Within PBEsol, monoclinic C3Ti2V2 (C2/m) (-2.25% biaxial strain in the (001) plane) is found to have a density of states within about 0.2 eV of the Fermi level of 0.408 states/eV per atom, an energy relative to the unstrained cell of 16.85 meV/atom and a mean in-plane stress, positive in tension of -11.59 GPa.
rhombohedral BiCl6In (R-3) was studied in vdW-DF-cx, where its shear modulus (Hill average) equals 14.64 GPa, its Young's modulus (Hill average) equals 37.48 GPa, its elastic constant C11 equals 46.95 GPa, its elastic constant C12 equals 16.87 GPa and its elastic constant C13 equals 21.11 GPa.